DFT results

| Compound | Space group | System | Method | Remark | Result |
|---|---|---|---|---|---|
| RhCp(CO)2 adsorbed on Rh(111) precovered with 5.7 CO per nm² | - | surface cell area 1.57 nm² | rev-vdW-DF2 | this method missed its lab check on clean surfaces | binding energy to the surface (negative if bound) -3.38 eV |
| Ru(0001), with a quarter layer of O in hcp hollows (2×2) | - | C atom (in C14H17Ru; bonded to H, 2 C and Ru, and to Ru of the surface) of the adsorbed product of the step Ru(EtCp)2 → C14H17Ru* + H* (Ru(EtCp)2 dissociates at a C-H bond of an ethyl's CH3), coverage 0.99 per nm² | r2SCAN ΔSCF on r2SCAN+rVV10 geometries | not checked against measurements; the product may have lower forms | C 1s binding energy shift relative to C bonded to H, 2 C and Ru in gas-phase Ru(EtCp)2 (1.43, 1.43 and 2.18 Å from its heavy neighbors), with the adsorbate-free surface's work function added -0.13 eV; initial-state part of the C 1s shift (relative to C bonded to H, 2 C and Ru in gaseous Ru(EtCp)2, 1.43, 1.43 and 2.18 Å from its heavy neighbours, after adding the adsorbate-free surface's work function) 1.81 eV; final-state (screening) part of the C 1s shift (relative to C bonded to H, 2 C and Ru in gaseous Ru(EtCp)2, 1.43, 1.43 and 2.18 Å from its heavy neighbours, after adding the adsorbate-free surface's work function) -1.94 eV |
| Σ29 (423)[11-2] symmetric tilt grain boundary in diamond-cubic Si | - | - | r²SCAN | from thin grains and few k-points, so it can be tenths of an eV off | highest filled level measured from the bulk valence band maximum -0.09 eV; lowest empty level relative to the bottom of the bulk conduction band 0.27 eV |
| the gas-phase dissociative electron attachment e⁻ + AlHF → AlF + H⁻ | - | - | PBE0-D3(BJ)//ωB97X-D3(BJ) | not checked against measurements | thermodynamic energy threshold E_thr at 0 K 0.85 eV |
| CN/NiAl(110), Al/Ni-terminated surface | - | surface cell area 0.94 nm² | rev-vdW-DF2 | not checked against measurements; may be far too high, as forms that rebuild the surface were set aside | Ē_f per adsorbate (θ = 12.8 nm⁻², zero of energy: CH4(g), NH3(g), H2(g)) 3.27 eV |
| (110) surface of MgF2 | - | reaction Mg* + 2 F* + 2 CO(g) → Mg vacancy + MgF2(CO)2(g) at a top Mg atom (originally bonded to 5 F), 1.58 nm² surface cell | r2SCAN+rVV10 | not checked against measurements | overall reaction energy per atom removed 5.29 eV |
| isolated neutral O–Ga atom pair | - | lowest state found, referenced to the free atoms | scalar-relativistic CCSD(T) | not checked against measurements | interaction energy at a separation of 0.45 Å 671.1 eV; interaction energy at a separation of 0.5 Å 482.9 eV; interaction energy at a separation of 0.6 Å 266.5 eV; interaction energy at a separation of 0.7 Å 156.9 eV; interaction energy at a separation of 0.8 Å 94.95 eV; interaction energy at a separation of 0.9 Å 56.19 eV |
| splitting of surface-bound SiH2Cl2 into adsorbed SiH2Cl and one chlorine adatom on the silicon-terminated (10-12) face of NbSi2 precovered with 5.2 iodine atoms per square nanometer | - | surface cell area 1.53 nm² | RPBE//rev-vdW-DF2 | the surface itself rearranges; the reactant is unbound in this method, so this means little | activation energy from the adsorbed reactant 1.49 eV |
| amorphous InGaZnO4 of low density (5.53 g/cm³) | - | Ga atom (neighbours O at 1.83, 1.83, 1.84 and 1.85 Å; nearest metal In at 3.04 Å; 4.77 Å from the defect) at an O vacancy (charge +1; the missing O was bonded to 1 Ga and 2 Zn; nearest metals Ga at 1.6 Å, Zn at 1.9 Å, Ga at 3.0 Å, Zn at 3.2 Å and Ga at 3.7 Å) | HSE06 on r2SCAN geometries | a learned potential made the glass; this form is never the stable one in HSE06 | s contribution to the local spin moment in the PAW sphere 0.001 electrons; p-projected spin density integrated over the atomic PAW sphere 0.001 electrons; d-projected spin population within the atomic PAW sphere 0.001 electrons |
| gas-phase addition of H2 to RuOF4 to form RuH(OH)F4 | - | - | ωB97M-V//ωB97X-D3(BJ) (ωB97X-V for some structures) | not checked against measurements; spin-contaminated; a species has a lower, rearranged form | 298 K reaction enthalpy 40.5 kJ/mol; free enthalpy of reaction Δ_rG at 100 °C and 1 bar 64.7 kJ/mol; free enthalpy of reaction Δ_rG at 200 °C and 1 bar 71.7 kJ/mol; free enthalpy of reaction Δ_rG at 300 °C and 1 bar 78.7 kJ/mol; free enthalpy of reaction Δ_rG at 400 °C and 1 bar 85.7 kJ/mol |
| Ge(111), with one H on each top Ge atom | - | etch step (*Ge)SiHF2 + H2O(g) → *GeH + SiHF2(OH)(g) (H2O breaking the last Si-Ge back bond), 1.25 nm² cell | r2SCAN+rVV10 | its k-points omit Γ, so the gap may be too wide | E_LUMO − E_vac of the slab (after the step, any gaseous product desorbed) -3.20 eV |
| wurtzite ZnO | P63mc | Cu on Zn's site, charge 0, spin 1/2, about Cs symmetry, nucleus: Zn with 4 O at 1.96 to 1.99 Å, 3.17 Å from the atom with the most spin | HSE | its structure isn't quite that of the measured centre | zinc-67 nuclear quadrupole coupling constant (NQCC) -3.83 MHz; nuclear quadrupole coupling asymmetry η 0.51; net spin within the atom's Voronoi cell 0.002 electrons; d-orbital spin population in the atom's PAW sphere 0.001 electrons |
| ferroelectric lithium tantalate | - | N substituting for O (N_O), growth conditions chosen to minimise the dopant's formation energy, chemical potentials of -1.03 eV (N) and -3.8 eV (O) referenced to the elements | r2SCAN with HSE06 band edges | not checked against measurements | formation energy in the +4 charge state with the Fermi level at the valence band maximum -5.81 eV; formation energy in the +3 charge state with the Fermi level at the valence band maximum -3.54 eV; formation energy in the +2 charge state with the Fermi level at the valence band maximum -1.63 eV; formation energy in the +1 charge state with the Fermi level at the valence band maximum 0.65 eV; formation energy in the 0 charge state with the Fermi level at the valence band maximum 2.63 eV; formation energy in the -1 charge state with the Fermi level at the valence band maximum 4.74 eV |
| Al2Ca | No. 227 | Cl in an interstitial position (Cl_i) | LAK + defect scattering theory | not checked against measurements | residual resistivity per atomic percent in the dilute limit 15.5 μΩ cm per at.% |
| shorted BaTiO3-based FeCAP (P4mm phase, (001) orientation) with Ag(001) electrodes | - | 16 cation planes thick, ending in TiO2 below and BaO above, fcc Ag strained to fit the film, abrupt single-domain model, polarized toward the top interface | RPBE on r2SCAN+rVV10 geometries | the same calculation in HSE06 missed its lab check; carriers spilled into the film in r2SCAN+rVV10, so barriers and fields reflect a pinned band edge, not the interface | φ_Bn at the interface where P points from the electrode into the film -0.10 eV; electron barrier height for polarization directed toward the interface -0.10 eV; Φ_p (P pointing away from the interface) 2.00 eV; p-type Schottky barrier with polarisation pointing towards the interface 2.01 eV |
| decomposition of adsorbed CCHCHC to adsorbed CHCHC and adsorbed atomic carbon over the Si-terminated (021) surface of C49-phase TiSi2 (lattice constants a < c < b) | - | - | r2SCAN+rVV10//rev-vdW-DF2 | not checked against measurements | ΔE of reaction with adsorbates at infinite separation -0.46 eV |
| interstitial O in the Pt(111) subsurface | - | most stable subsurface site at depths of 2.15 to 4.3 Å, 2.1 O per nm² | rev-vdW-DF2 | this method missed its lab check on pure metals | absorption energy E_abs (O from gaseous H2O minus H2, negative values exothermic) 3.74 eV; energy relative to adsorbed O 2.67 eV |
| bare AlN(10-10) | - | surface Al atom (bonded to 4 N, and to Ga of the adsorbate; 1.0 Å below the adsorbate-free surface's top heavy atom) beside reacted GaMe3 (split into CH3Ga (on Al and N) and 2 × CH3 (on Al)), coverage 1.08 per nm² | r2SCAN ΔSCF on r2SCAN+rVV10 geometries | its lab check passed, but had no case like this; its calibration, in a metal, may not carry over; other products may be lower | binding energy E_b of the aluminum 2p3/2 level with respect to the vacuum level of the surface without adsorbates (calibrated to one measured line) 77.56 eV |
| gas-phase DEA channel Ru(CO)4(PF3) + e⁻ → Ru(CO)4 + PF3⁻ | - | - | r2SCAN-D4//ωB97X-D3(BJ) | not checked against measurements | thermodynamic energy threshold E_thr at 0 K 1.67 eV |
| wurtzite AlN doped with 41.7% Y on the cation sites | - | no applied stress, one quasirandom Al28Y20N48 supercell, single-domain homogeneous reversal by way of the h-BN-type structure | r2SCAN+rVV10 | - | volume per cation site at the transition state 25.74 Å3; c/a ratio at the saddle point 1.286; computed band gap (at the transition state) 1.73 eV |
| hydroxylated β-Ga2O3(010) with 5.8 terminal and 5.8 bridging OH/nm² | - | reaction O-H* + O-Sn(NMe2)3* → (O)2Sn(NMe2)2* + HNMe2 (later ligand exchange; following O-H* + Sn(NMe2)4 → O-Sn(NMe2)3* + HNMe2; the grafted Sn is bonded to one O and one OH of the surface), 1.37 nm² surface cell | transition-state theory on HSE06-D3(BJ)//r2SCAN+rVV10 | r2SCAN+rVV10 missed its lab check on barriers; a higher saddle may lie on the way; the products lie above the transition state | log10[k(100 °C)/s⁻¹], starting from the first state of the path 10.1; log10[k(200 °C)/s⁻¹], starting from the first state of the path 10.6; log10[k(300 °C)/s⁻¹], starting from the first state of the path 10.9; log10[k(400 °C)/s⁻¹], starting from the first state of the path 11.1 |
| palladium silicide | No. 189 | freestanding 0.55 nm thick membrane with (0001) surface orientation, made, 3-atomic-layer slab, Pd/Si termination on both sides, each cut 1.75 Å above the adjacent Pd/Si layer | PBEsol on rescaled r2SCAN geometries | not checked against measurements | energy per atom relative to the bulk crystal at 0 K (excess atoms referenced to diamond-structure Si) 0.526 eV/atom; excess energy per unit nominal surface area at 0 K with diamond-structure silicon as the reference for surplus atoms 1.65 J/m2 |
| gas-phase dissociative electron attachment e⁻ + HfCl3(OSiMe3) → HfCl2(OSiMe3) + Cl⁻ | - | - | r2SCAN-D4//ωB97X-D3(BJ) | not checked against measurements | thermodynamic energy threshold E_thr at 0 K 1.74 eV |
| a free-standing (011) film of 8 cation layers cut from polar orthorhombic (Pca21) ZrO2 | - | polar axis c, 1×2 cell, with 1 × (OH⁻ added on the positive face and H⁺ added on the negative face) per 76 Å² cell | PBEsol on r2SCAN+rVV10 geometries | not checked against measurements; includes the effect of the field from its faces' net charge; rough, as the bare film leaves this phase | reaction energy relative to the bare film per pair of charges added to the surfaces, with uptake of H2O (negative if favorable) 0.666 eV |
| bare TiN(100) | - | reaction [CHO2]* + MoCl5 → Cl* + [CHO2]MoCl4* at a full inhibitor layer of HCOOH (bound by HCOOH → CHO2* + ½ H2; 5.6 per nm²), 1.78 nm² cell | optB88-vdW//r2SCAN+rVV10 | not checked against measurements; from a constrained structure, not a true saddle | transition-state level, with the zero of energy at the separated reactants -0.25 eV |
| gaseous CF3Cl | - | name: chlorotrifluoromethane | PBE0-D3(BJ)//ωB97X-D3(BJ) | not checked against measurements | AEA to a markedly elongated anion structure 0.44 eV; vertical detachment energy (VDE) of the highly stretched anion 3.19 eV |
| amorphous In-Ga-Zn oxide (In:Ga:Zn = 5:1:3) | - | - | r²SCAN | a learned potential made the glass; sensitive to soft modes | ionic part of the static dielectric constant 10.4 |
| solid Pd(C12H28NP2Te2)2 (C12H28NP2Te2 has SMILES CC(C)P(=[Te])(N=P([Te-])(C(C)C)C(C)C)C(C)C) | - | molecular solid, P-1, 1 f.u. per primitive cell | rev-vdW-DF2 | - | mean Pd–Te bond distance 2.627 Å; shortest H···H contact between neighboring molecules 2.15 Å; intermolecular d_min(Te···H) 3.07 Å; intermolecular d_min(C···H) 2.86 Å |
| molybdenum disilicide | No. 139 | diffusion of interstitial Na | r²SCAN | not checked against measurements; may not be converged with the cell's size | transition-state solution energy of Na, highest saddle, vs. elemental bulk Na 9.47 eV |
| dissociation of adsorbed CH3CH(CH3)NCCHN into adsorbed CH3C(CH3)NCCHN and H on the Co/Si-terminated CoSi(100) surface | - | - | r2SCAN+rVV10//rev-vdW-DF2 | the same calculation in rev-vdW-DF2 missed its lab check; the slab's lower magnetic state isn't used | activation energy from the adsorbed reactant 0.98 eV |
| clean (100) surface of NiO | - | reaction Ni* + Hacac(g) → Ni(acac)* + H* (on O) at a top Ni atom (originally bonded to 5 O), 1.38 nm² surface cell | RPBE//r2SCAN+rVV10 | not checked against measurements | reaction energy for uptake of the ligand 0.30 eV |
| single silicon vacancy near the boundary between SiO2 and (001) Si0.75Ge0.25 epitaxially strained to Si | - | 2.0 Å into the Si0.75Ge0.25 from interface 2, site bonded to 4 Si | HSE | one site in one model; the defect moves or rebonds away from this site; this method missed its lab check | isotropic hyperfine coupling constant A_iso of the 29Si nucleus with the most spin density, charge state -1 -178.8 MHz |